ScNbSi2 (space group Pmn21), (100) surface, 3.7 Å film
functional: LDA
VBM depth below vacuum: 4.04 eV

Sn₄TeS₃Se₄ (space group P3m1, trigonal), nanosheet, 1-layer-thick film
functional: PBE+D3(BJ)
electron effective mass m*: 0.32 m0